DFT results

tetragonal HfNiIr2 in P4/mmm; r2SCAN; absorption of a small sphere in water (400 to 700 nm) 9.2 μm²/μm³; absorption of a small sphere in water (700 to 1350 nm) 4.4 μm²/μm³
trigonal Ta3VGe2C2 in P3m1; r2SCAN; states at Fermi level with spin-orbit coupling 0.34 per eV per atom
trigonal Lu3As2Se in P-3m1; r2SCAN; mean Bader charge (Lu) 1.75 e; mean Bader charge (As) -1.88 e; mean Bader charge (Se) -1.48 e
eta-Ti4Ni2O; r2SCAN; reflectance (450 nm) 53 %; reflectance (550 nm) 49 %; reflectance (633 nm) 49 %; reflectance (650 nm) 49 %
Sr3LaFe2Ta2O12 in P1; r2SCAN+U; energy above hull 5 meV/atom; density 6.95 g/cm³; formation energy with spin-orbit coupling -3.085 eV/atom
orthorhombic CaLa3Sn2 in Ibam; r2SCAN; site moments (Ca) 0.19 μB; site moments (Sn) -0.04 μB
tetragonal SrF in P4/nmm; r2SCAN+rVV10; nearest neighbours (Sr–F) 2.49 Å
Cs8HfMo6O24 in C2/m; r2SCAN; shear modulus 9.5 GPa; Young's modulus 25.2 GPa; Poisson ratio 0.33; density 4.57 g/cm³; hydrostatic bulk modulus 24.1 GPa; universal anisotropy index 1.7